DFT results

## pristine GaP(110) surface, etch step SF4(g) → F (on 1 Ga) + SF3 (on 1 P) (SF4 breaking its S-F bond), 1.25 nm² slab cell
RPBE//r2SCAN+rVV10 results
remark: not checked against measurements
ΔE_rxn (separated reactants → product): -0.14 eV

## low-cristobalite SiO₂(101) carrying 4.9 single (Q³) SiOH groups per 100 Å², reaction O-SiMe2(NMe2)* + O → O-SiOMe(NMe2)* + Me (ligand's substitution by a radical; following O-H* + SiMe2(NMe2)2 → O-SiMe2(NMe2)* + HNMe2; the grafted Si is bonded to one O of the surface), A_cell = 1.63 nm²
r2SCAN+rVV10 results
remark: not checked against measurements
ΔE from infinitely separated reactants to infinitely separated products: -2.36 eV

## the reaction Co(CH3CH(CH2)CH3)(tmeda)Cl* → Co(CH3C(CH2)CH3)(tmeda)Cl* + H* on Al/Co-terminated CoAl(110), tmeda: tetramethylethylenediamine
RPBE//rev-vdW-DF2 results
remark: this method puts whole depositions too far uphill; a bond is so stretched that an adsorbate may be little more than its pieces
ΔE of reaction with adsorbates at infinite separation: 0.41 eV

## pristine GaSb(110) surface, etch step (*Cl)(*SbCl)GaCl2 → the surface without it + GaCl3(g) (GaCl3 leaving; once the site has reacted with 3 Cl2), 1.58 nm² slab cell
rev-vdW-DF2//r2SCAN+rVV10 results
remark: not checked against measurements; it's only for a move to another site; other bonds change too
energy change of the surface reaction up to the adsorbed products, without desorption: -1.10 eV

## Si₂H₆(ad) → 2 SiH₃(ad) on Si-terminated NbSi₂(101̄2), precovered with 6.5 Br per nm², slab cell with a surface area of 1.53 nm²
optB88-vdW//rev-vdW-DF2 results
remark: not checked against measurements; the surface itself rearranges; an adsorbed state may be short-lived
ΔE of reaction with adsorbates at infinite separation: 0.06 eV

## GaF3(01-12) at its fivefold site, ligand transfer F* + GeCl4 → Cl* + GeFCl3, which hands Cl to a top Ga atom (originally bonded to 5 F), 2.01 nm² cell
rev-vdW-DF2//r2SCAN+rVV10 results
remark: not checked against measurements; the ligand ends on another atom
ΔEr from isolated reactants to desorbed products: -0.12 eV
product desorption energy: 0.36 eV

## reaction HI* → H* + I* on Ru(0001) precovered with 2.5 acac per nm², 1.59 nm² cell, acac: acetylacetonate
r2SCAN+rVV10//rev-vdW-DF2 results
remark: not checked against measurements; an adsorbed state may be short-lived; only a state on top of the layer, and a chemisorbed one may have been missed
ΔE of reaction with adsorbates at infinite separation: -2.60 eV

## fragmentation of surface-bound Mo(HBr)NBr₃ into surface-bound MoNBr₃ and HBr on the (001) face of beta-Mo₂N terminated by molybdenum and nitrogen
RPBE//rev-vdW-DF2 results
remark: this method puts whole depositions too far uphill
ΔE of reaction with adsorbates at infinite separation: -0.07 eV

## decomposition of Al(CH₃)₃F* to Al(CH₃)₂F* + CH₃* on D0₂₃-structured (I4/mmm) ZrAl₃(110) with Al termination
rev-vdW-DF2 results
remark: this method puts whole depositions too far uphill
ΔE of reaction with adsorbates at infinite separation: -0.50 eV

## hydroxyl-terminated β-Ga₂O₃(010), 5.8 terminal OH and 5.8 bridging OH per nm², reaction O-H* + O-Ga(NMe2)2* → (O)2Ga(NMe2)* + HNMe2 (later ligand exchange; following O-H* + Ga(NMe2)3 → O-Ga(NMe2)2* + HNMe2; the grafted Ga is bonded to one O and one OH of the surface), in-plane supercell area 1.37 nm²
r2SCAN+rVV10 results
remark: not checked against measurements
reaction energy to the separated products at the best site found: 0.87 eV

## surface reaction CC(O)CO_ads → CC(C)O_ads + O_ads on single-crystal Ir(100)
rev-vdW-DF2 results
remark: not checked against measurements
ΔE of reaction with adsorbates at infinite separation: 0.37 eV

## reaction AlCpI* → Al(Cp)* + I* on Al/Cu-terminated θ-CuAl2(101)
rev-vdW-DF2 results
remark: this method puts whole depositions too far uphill
ΔE of reaction with adsorbates at infinite separation: -0.33 eV

## amorphous sp²-bonded BN, reaction B-N + HBr → B-Br + H-N of one molecule with one B-N bond, at one 1.46 Å bond picked as typical, with the attacked B bonded to 3 N, and the leaving N to 3 B at angles of 121° and 129° to the bond
r2SCAN+rVV10 results
remark: this method missed its lab check on reaction energies; the glass is a bond-switching model; the molecule splits at another bond first; the attacked bond doesn't fully break
product-state energy with the free molecule plus empty glass as the zero of energy (negative = more stable): 0.26 eV

## splitting of chemisorbed SiBr₃CH₃ into adsorbed SiBr₂CH₃ and a bromine adatom on Si-terminated Mo₅Si₃(110)
optB88-vdW//rev-vdW-DF2 results
remark: not checked against measurements; an adsorbed state has a lower form, perhaps behind a barrier
ΔE of reaction with adsorbates at infinite separation: -1.56 eV

## vitreous Na₂Si₂O₅, reaction Na-O + HF → Na-F + H-O of one molecule with one Na-O bond, minimum encountered when sampling such bonds
PBE0-D3(BJ) on r2SCAN+rVV10 geometries results
remark: the same calculation in r2SCAN+rVV10 missed its lab check on reaction energies; a learned potential made the glass; the search is unsure in glasses with a metal
product-state energy with the free molecule plus empty glass as the zero of energy (negative = more stable): -1.95 eV

## Si(001) 2x1 (rest of the surface covered with H), reaction GeCl3* + H* → GeCl2* + HCl(g) (elimination from an adsorbed fragment; the group's Cl leaves with the other site's H) at the two atoms of one dimer (Si-GeCl3 and Si-H), A_cell = 2.36 nm²
HSE06-D3(BJ)//r2SCAN+rVV10 results
remark: not checked against measurements; the path's product lies well above the lowest
reaction energy to the separated products: 3.09 eV
energy of reaction to the adsorbed products, without desorption: 2.71 eV
desorption energy of the gas-phase product: 0.38 eV